Simulation summary

r2SCANh predicts that Al$_4$SiO$_4$ in Cmc2$_1$ has an onset of strong absorption (10 per μm) of 4.617 eV, a reflectance at 589 nm of 11.53 %, a refractive index at 589 nm of 2.028, an extinction coefficient at 589 nm of 0.000, a refractive index at 193 nm of 1.639 and an extinction coefficient at 193 nm of 1.590. PBEsol predicts that Rb$_3$ReO$_4$ in Imm2 has a mean electron mass of 2.12 electron masses. SG4 gives CrCu$_2$ in I4/mmm (remark: not the ground state; doubtful) a bulk modulus of 199 GPa. rSCAN gives B$_5$AlN$_4$P$_2$ in R3 ((0001) biaxial strain, ε = +1%) a hole mass (harmonic mean over directions) of 0.828 m_e, an energy relative to the unstrained cell of 3.540 meV/atom and a mean in-plane stress, positive in tension of 6.500 GPa. PBEsol predicts that Mg$_2$ZnCdO$_4$ in C2/m has a median energy of the optical transitions of 8.245 eV. In experiments on unstrained NbTe2 (phase not stated), the band gap is 0 eV (metallic, no gap). HSE06+D3(BJ) gives NbTe$_2$ in P6$_3$/mmc ((0001) biaxial strain, ε = +2%) a calculated band gap of 0.00 eV. SevenNet-l3i5+D3(BJ) (machine-learned potential) predicts that NaScTi$_2$O$_6$ in R3 has a bulk modulus of 136 GPa. M05 gives In$_3$GaAs$_2$Sb$_2$ in Pmm2 ((001) biaxial strain, ε = +3%) a calculated band gap of 0.77 eV. r²SCAN gives Hf$_8$Ru$_3$Ni in P4/mmm a volume of 18.3 Å³ per atom. DD-PBE0 predicts that FrK$_2$Ag$_3$Sb$_2$ in R$\bar{3}$m has a calculated smallest direct gap of 1.546 eV. PET-OMat-S (machine-learned potential) gives Au$_2$CdPbS$_3$Te in Cm (fixed Ag$_2$CdPbS$_3$Te cell) (remark: doubtful: a control may not isolate what it is meant to, or may not be quite as described) a bulk modulus of 27 GPa. r2SCAN+rVV10 gives VMnSe$_5$ in P2$_1$/m a density of states within about 0.4 eV of the Fermi level of 0.284 states/eV per atom, a spin polarisation near the Fermi level of 82.73 % and a largest spin moment on one atom of 3.367 μB.